{"formula": "orthorhombic CaSnO3(001)/orthorhombic MgB7(010) junction", "xc": "r2SCAN+rVV10", "work of separation [J m-2]": 3.29, "shortest distance across the interface [Å]": 1.45, "interface dipole (ID) [eV]": -0.256}
{"formula": "(113) tetragonal CaErIr2 surface", "sg": "P4/mmm, no. 123", "xc": "r2SCAN", "surface energy γ [J m-2]": 1.51}
{"formula": "monoclinic Ba2ZnO3(010)/orthorhombic Zn2SnO4(001) [spinel (100)] heterojunction", "xc": "r2SCAN+rVV10 with HSE06 band edges", "valence band offset of Ba2ZnO3 with respect to Zn2SnO4 [eV]": 0.827, "conduction band offset of Ba2ZnO3 with respect to Zn2SnO4 [eV]": 2.48}
{"formula": "Ru(0001) on CaSnO3(001) (orthorhombic perovskite structure)", "xc": "r2SCAN+rVV10 with HSE06 band edges", "E_c − E_F at the interface [eV]": 0.675}
{"formula": "F-43m ZnTe(110) on Fm-3m GeTe(110)", "xc": "r2SCAN+rVV10 with HSE06 band edges", "valence band offset of ZnTe with respect to GeTe [eV]": -0.629, "conduction band offset of ZnTe with respect to GeTe [eV]": 1.12}
{"formula": "R-3c Ga2O3(01-12) on Cmc21 Si2N2O(110)", "xc": "r2SCAN+rVV10", "work of separation [J m-2]": 3.17, "shortest distance across the interface [Å]": 1.67, "interface dipole (ID) [eV]": -0.765}
{"formula": "GeSe monolayer/In(101) interface", "xc": "r2SCAN+rVV10", "ideal work of separation (unrelaxed) [J m-2]": 0.544, "monolayer–substrate separation [Å]": 3.13, "WF of the contact [eV]": 3.93, "vacuum level change (sheet-covered minus bare surface) [eV]": 0.208}
{"formula": "P42/mnm SnO2(100) on F-43m AlAs(110)", "xc": "r2SCAN+rVV10", "work of separation [J m-2]": 1.51, "shortest distance across the interface [Å]": 1.76, "interface dipole (ID) [eV]": 0.455}
{"formula": "interface of In0.125Ga0.875As with In0.5625Al0.3125Ga0.125P, pseudomorphic on In0.0625Al0.875Ga0.0625As(001)", "xc": "HSE06 + spin-orbit coupling", "conduction band offset of In0.5625Al0.3125Ga0.125P with respect to In0.125Ga0.875As [eV]": 0.487, "valence band offset of In0.125Ga0.875As with respect to In0.5625Al0.3125Ga0.125P [eV]": 0.649, "calculated band gap of In0.125Ga0.875As [eV]": 1.06, "calculated band gap of In0.5625Al0.3125Ga0.125P [eV]": 2.20}
{"formula": "Al0.3125Ga0.6875As/In0.3125Ga0.6875P on GaAs(001)", "xc": "HSE06 + spin-orbit coupling", "conduction band offset of In0.3125Ga0.6875P with respect to Al0.3125Ga0.6875As [eV]": 0.00677, "valence band offset of Al0.3125Ga0.6875As with respect to In0.3125Ga0.6875P [eV]": 0.235, "calculated band gap of Al0.3125Ga0.6875As [eV]": 1.72, "calculated band gap of In0.3125Ga0.6875P [eV]": 1.96}
{"formula": "P63/mmc Zn(0001) on F-43m ZnS(110), fit 4", "xc": "r2SCAN+rVV10", "remark": "this method failed a lab check: work of separation", "work of separation [J m-2]": 0.377}
{"formula": "cubic NaCl(110)/orthorhombic InS(101) heterojunction, lattice match 4", "xc": "r2SCAN+rVV10 with HSE06 band edges", "valence band offset of NaCl with respect to InS [eV]": -2.61, "conduction band offset of NaCl with respect to InS [eV]": 2.19}
{"formula": "Fm-3m Co(100) on Fm-3m CaS(100)", "xc": "r2SCAN+rVV10", "remark": "this method failed a lab check: work of separation", "work of separation [J m-2]": 1.06}
{"formula": "tetragonal Cd16O3S13", "sg": "P-4m2, no. 115", "xc": "derived from HSE06 and from an estimate of the branch point (r2SCAN+rVV10)", "shifted branch point energy E_BP above the conduction band edge [eV]": 0.28}
{"formula": "orthorhombic SrGd2O4(100)/monoclinic Zn2V2O7(021) junction", "xc": "r2SCAN+rVV10", "work of separation [J m-2]": 0.665, "shortest distance across the interface [Å]": 1.84, "interface dipole (ID) [eV]": -1.47}
{"formula": "Mo(110)/α-cristobalite-structured SiO2(001)", "xc": "r2SCAN+rVV10 with HSE06 band edges", "E_c − E_F at the interface [eV]": 2.94, "observed": "Mo on SiO2 (amorphous): Schottky barrier for electrons 3.4 eV (film, 300 K, photoelectric threshold, metal into oxide, internal photoemission)"}